Compound, Space group, System, Method, Result, measured
Ni3InN (210), Pm-3m, no spin, r2SCAN+rVV10, surface energy σ 1.94 J/m², -
CuTe2Br, P2_1/c, -, HSE, computed band gap Eg 1.29 eV, "optical gap 1.2 eV (single crystal, 298 K, spectral reflectance)"
KLaBe4N4, P4/nbm, -, r²SCAN, net magnetic moment μ 0.00 μB per atom, -
LaYAl2O6, Pmc21, -, DD-r2SCANH with spin-orbit coupling, computed band gap Eg 6.75 eV, -
Ag3Sb (201), Pmmn, -, r²SCAN, surface energy σ 0.61 J/m², -
NdNiRuAs2 (112), P4/nmm, -, the study of adsorption in BEEF-vdW (on RPBE's structures), σ_BEEF-vdW(ΔE_ads(O)) 0.25 eV, -
Si–Ge complex in GaN, -, -, HSE06 momentum matrix elements and transition energies, electron radiative capture coefficient 1.39 10⁻¹³ cm³/s, -
MgCuP, Pnma, -, r²SCAN, atomic volume 14.7 A^3/atom, -